extra H2O (molecular or dissociated to form two hydroxyls) in amorphous Ga2O3 by DFT-r2SCAN (remark: a learned potential made the glass; not checked against measurements, and a related check on crystals missed) -> standard deviation of the dissociation energy into two hydroxyls over sites next to voids 0.33 eV
indium gallium oxide (amorphous, 1 In per 5 Ga), O atom (bonded to 1 In and 2 Ga; 3.70 Å from the defect) at interstitial H (charge +1; as a hydroxyl; nearest metals Ga at 2.4 Å, Ga at 2.5 Å, Ga at 2.6 Å, Ga at 3.0 Å and Ga at 3.4 Å) by DFT-r2SCAN (remark: not checked against measurements; a learned potential made the glass; without the cell's charged background, about 0.2 eV higher per unit of positive charge; with the core hole its sign may differ) -> initial-state O 1s core-level binding energy shift relative to the O average in the defect-free film -0.27 eV, change in the atom's initial-state O 1s binding energy on introducing the defect 0.09 eV
monoclinic zirconium oxide [P21/c], Rh incorporated on the Zr sublattice, charge +2, spin 3/2, about C1 symmetry, nucleus: O with 1 Rh at 1.91 Å and 2 Zr at 2.11 to 2.19 Å, 1.91 Å from the atom with the most spin, mean of 2 alike by DD-PBE0 on HSE06 geometries (remark: a lower, rearranged state exists) -> isotropic hyperfine parameter a for ¹⁷O -3.52 MHz, ¹⁷O anisotropic HFCC A_aniso (A∥ = A_iso + 2A_aniso) -6.90 MHz, electric quadrupole interaction constant eQV_zz/h of O-17 -6.32 MHz, local spin population from Voronoi analysis 0.109 electrons
interstitial H near the interface of orthorhombic Hf0.5Zr0.5O2(100) on amorphous SiO2, 2.3 Å into the orthorhombic Hf0.5Zr0.5O2 from interface 1, bonded to 1 O at charge +1, bonded to 1 Si at charge -1 by DFT-HSE06 (remark: one site in one model; the H stays a proton, with its electrons on the stack's own atoms; this method missed its lab check) -> A_iso(91Zr) of the atom with the highest spin population, q = 0 86.4 MHz